Calculated properties

MoCu3Se4 in P-43m
functional: DFT-HSE06
remark: doubtful: a missing or small moment may come from starting with too little spin, or none
density of states within about 0.2 eV of the Fermi energy: 0.687 states/eV per atom

CoAg6Al in P4/mmm, No. 123, +2.25% biaxial strain in the (001) plane
functional: TM
net magnetization: 0.00 μB per atom

Mo2MnS2Se4 in P3m1, No. 156
functional: rVV10
remark: not the ground state
computed band gap E_g: 0.00 eV

W2Ta3C5 in R-3m, No. 166
functional: PET-OMAD-S (machine-learned potential)
second-order elastic constant C44: 194.6 GPa
Poisson's ratio (Voigt–Reuss–Hill average): 0.307
longitudinal sound speed in the polycrystalline material: 5.878 km/s
shear sound speed (polycrystalline): 3.104 km/s
elastic Debye temperature θ_D: 469.3 K

HgBeS2 in R3m
functional: DFT-PBEsol
elastic Debye temperature θ_D: 274.4 K

CuAlTiSe4 in I-4, No. 82
functional: CAM-B3LYP
computed band gap E_g: 4.74 eV

In5C3P in P6_3mc, No. 186
functional: revTPSS
computed band gap E_g: 0.00 eV

GeBr4 in I-42m, No. 121, at 4.5 GPa
functional: r2SCAN+D3(BJ)
CBM effective mass: 0.70 m₀

C36H30Te6 in P-1
functional: rVV10
remark: without LO-TO splitting
ω_max(Γ): 3120 cm^-1

Cr4InGa in P4/nmm
functional: PET-OMat-S (machine-learned potential)
second-order elastic constant C44: 89.15 GPa
Poisson's ratio (Voigt–Reuss–Hill average): 0.229
longitudinal sound speed in the polycrystalline material: 5.271 km/s
shear sound speed (polycrystalline): 3.126 km/s
elastic Debye temperature θ_D: 430.5 K

SrMg2P2 in I4/mmm, No. 139
functional: MACE-MPA-0 (machine-learned potential)
remark: without LO-TO splitting
ω_max(Γ): 316 cm^-1

C14H4S12 in P-1, No. 2, -1.2% biaxial strain in the (010) plane
functional: rVV10
elastic strain energy: 0.469 meV/atom
average in-plane stress (σ_xx + σ_yy)/2 (tensile > 0): -0.433 GPa